Calculations on HfTiGa4 (Pmmm) with PET-OMat-S (machine-learned potential) yield a Hill shear modulus of 47.48 GPa, a polycrystalline Young's modulus (Hill) of 121.6 GPa, a ν (Hill average) of 0.281, a longitudinal wave velocity of the polycrystalline aggregate of 4.368 km s⁻¹, a transverse sound velocity v$_t$ of the polycrystalline aggregate of 2.411 km s⁻¹ and an elastic-constant Debye temperature T$_D$ of 310.4 K. With DFT (PBEsol), we obtain for tetragonal TiGa (P4/nmm, #129) (remark: without LO-TO splitting) a maximum zone-center phonon frequency (no LO-TO splitting) of 236 1/cm.